First-principles data

formula; case; method; remark; result
freestanding (111)-oriented cubic Fm-3m ZrO₂ thin film with a thickness of 5 cation layers; bare, held to its symmetry; r2SCAN on r2SCAN+rVV10 geometries; "not checked against measurements; keeps its phase only while its symmetry is held"; "surface energy per unit area (mean of both faces) 1.04 J/m^2; energy above the bulk monoclinic (P21/c) polymorph 457.0 meV per cation; unsigned vacuum potential jump ΔV_vac between opposite faces 0.00 eV"
m-HfO₂ (110) slab in vacuum (P21/c, 8 cation layers); 1×2 cell, bare; one-shot HSE06 on r2SCAN+rVV10 orbitals and geometries; not checked against measurements; "surface energy per unit area (mean of both faces) 1.51 J/m^2; energy above the bulk monoclinic (P21/c) polymorph 446.1 meV per cation"